PET-MAD-S 1.6 (machine-learned potential) run on ScAgGa (space group P-6m2), +0.75% uniaxial strain along [1-100] (remark: without LO-TO splitting) finished: top zone-centre optical mode = 205 cm-1
HSE06 run on IrAgCu₂ (space group Pmm2, no. 25) (remark: without LO-TO splitting) finished: top zone-centre optical mode = 210 cm-1